Simulation summary

| Formula | Case | Functional | Remark | Result |
|---|---|---|---|---|
| initially bare α-Al2O3(1-102), after replacing 12.3 O per nm² by S | reaction O(surface) + H2S(g) → S(surface) + H2O(g), 1.22 nm² surface cell | HSE06//r2SCAN+rVV10 | not checked against measurements; a rebuilt layer, which a real surface needn't reach | mean reaction energy (from zero up to this coverage) 0.72 eV; mean reaction energy (from 8.2 per nm² up to this coverage) 0.89 eV |
| initially bare Ge(100), with buckled dimers (p(2×2)), after adsorbing 9.4 N per nm² | reaction 1/2 N2(g) → N(surface), 1.28 nm² cell | RPBE//r2SCAN+rVV10 | r2SCAN+rVV10 missed its lab check on metals; a rebuilt layer, which a real surface needn't reach | mean reaction energy (from 6.2 per nm² up to this coverage) 0.45 eV |
| β-Si<sub>3</sub>N<sub>4</sub>(10-10) terminated by 4.5 NH<sub>2</sub> and 4.5 NH per nm², after substitution of 4.5 NH<sub>2</sub> per nm² by Cl | reaction NH2(surface) + HCl(g) → Cl(surface) + NH3(g), 1.32 nm² surface cell | HSE06//r2SCAN+rVV10 | not checked against measurements | mean reaction energy (from zero up to this coverage) -0.18 eV; mean reaction energy (from 3.0 per nm² up to this coverage) -0.09 eV |
| Si(111), with one H on each top Si atom, after adsorbing 3.5 HCl per nm² | reaction HCl(g) → HCl(surface, split or whole), 1.15 nm² cell | r2SCAN+rVV10 | this method missed its lab check on metals; a rebuilt layer, which a real surface needn't reach | mean reaction energy (from 2.6 per nm² up to this coverage) -0.79 eV |
| initially bare Rh(111), after adsorbing 16.1 O per nm² | reaction O(g) → O(surface), 0.75 nm² cell | RPBE//r2SCAN+rVV10 | r2SCAN+rVV10 missed its lab check; r2SCAN+rVV10's magnetism here may be an artefact | mean reaction energy (from zero up to this coverage) -3.67 eV |
| SrO-ended tetragonal SrTiO<sub>3</sub>(001) after HCl adsorption at 5.0 per nm² on the bare surface | reaction HCl(g) → HCl(surface, split or whole), 1.21 nm² surface cell | r2SCAN+rVV10 | not checked against measurements; a rebuilt layer, which a real surface needn't reach | mean reaction energy (from zero up to this coverage) -2.21 eV; mean reaction energy (from 2.5 per nm² up to this coverage) -1.95 eV |
| H-covered Ag(111) at a coverage of 4.6 H atoms/nm², starting from the clean surface | reaction 1/2 H2(g) → H(surface), 0.86 nm² surface cell | RPBE//r2SCAN+rVV10 | r2SCAN+rVV10 missed its lab check | mean reaction energy (from zero up to this coverage) 0.33 eV; mean reaction energy (from 3.5 per nm² up to this coverage) 0.32 eV |
| AlN(10-10) with 4.3 × 10¹⁴ OH cm⁻² replaced by Br, starting from one OH per top Al and one H per top N | reaction OH(surface) + 1/2 Br2(g) → Br(surface) + 1/2 O2(g) + 1/2 H2(g), 0.93 nm² surface cell | HSE06//r2SCAN+rVV10 | not checked against measurements; the starting surface has a lower form | mean reaction energy (from zero up to this coverage) 2.09 eV |
| clean (110) surface of rutile-phase GeO<sub>2</sub> following HF adsorption to a coverage of 5.6 molecules/nm² | reaction HF(g) → HF(surface, split or whole), 1.07 nm² surface cell | RPA@PBEsol//r2SCAN+rVV10 | not checked against measurements; sensitive to the slab's thickness | mean reaction energy (from zero up to this coverage) -1.42 eV |
| initially bare bixbyite Y2O3(111), after replacing 4.6 O per nm² by S | reaction O(surface) + H2S(g) → S(surface) + H2O(g), 1.94 nm² cell | RPBE//r2SCAN+rVV10 | not checked against measurements; a rebuilt layer, which a real surface needn't reach | mean reaction energy (from zero up to this coverage) 0.12 eV; mean reaction energy (from 3.1 per nm² up to this coverage) 0.20 eV |
| initially bare Pd(111), after adsorbing 3.8 Br per nm² | reaction 1/2 Br2(g) → Br(surface), 0.79 nm² cell | r2SCAN+rVV10 | this method missed its lab check; its electronic state is in doubt; r2SCAN+rVV10's magnetism here may be an artefact | mean reaction energy (from zero up to this coverage) -2.13 eV; mean reaction energy (from 1.3 per nm² up to this coverage) -2.12 eV |
| initially bare Nb(110), after adsorbing 26.1 O per nm² | reaction H2O(g) → O(surface) + H2(g), 0.92 nm² cell | r2SCAN+rVV10 | this method missed its lab check; a rebuilt layer, which a real surface needn't reach | mean reaction energy (from zero up to this coverage) -2.20 eV |
| initially bare ZrN(100), after replacing 9.5 N per nm² by 2 O each | reaction N(surface) + 2 H2O(g) → 2 O(surface) + NH3(g) + 1/2 H2(g), 0.84 nm² cell | rev-vdW-DF2//r2SCAN+rVV10 | not checked against measurements; a rebuilt layer, which a real surface needn't reach; the slab may be too thin | mean reaction energy (from zero up to this coverage) -2.73 eV; mean reaction energy (from 7.2 per nm² up to this coverage) -2.77 eV |
| diamond(100)-(2×1), with one H on each dimer atom, after replacing 15.8 H per nm² by F | reaction H(surface) + HF(g) → F(surface) + H2(g), 1.01 nm² surface cell | rev-vdW-DF2//r2SCAN+rVV10 | r2SCAN+rVV10 missed its lab check on metals | mean reaction energy (from zero up to this coverage) 1.01 eV; mean reaction energy (from 11.9 per nm² up to this coverage) 1.37 eV |
| GaAs(110) slab, initially bare, with Br surface coverage of 3.0 atoms per square nanometre | reaction HBr(g) → Br(surface) + 1/2 H2(g), 1.35 nm² surface cell | RPBE//r2SCAN+rVV10 | r2SCAN+rVV10 missed its lab check on metals; a rebuilt layer, which a real surface needn't reach | mean reaction energy (from zero up to this coverage) -0.75 eV |
| 9.8 Cl atoms nm⁻² on initially bare Si<sub>0.5</sub>Ge<sub>0.5</sub>(100) with p(2×2) buckled dimers | reaction 1/2 Cl2(g) → Cl(surface), 1.23 nm² surface cell | HSE06//r2SCAN+rVV10 | r2SCAN+rVV10 missed its lab check on metals; a rebuilt layer, which a real surface needn't reach; one random arrangement of the alloy | mean reaction energy (from zero up to this coverage) -2.01 eV; mean reaction energy (from 8.2 per nm² up to this coverage) -1.51 eV |